Compound	Space group	Method	Result
Ti2SiO6	Fdd2	DFT-r2SCAN	formation enthalpy -3.09 eV/atom
magnesium telluromolybdate	No. 18	r²SCAN+rVV10	net magnetization 0.00 μB per atom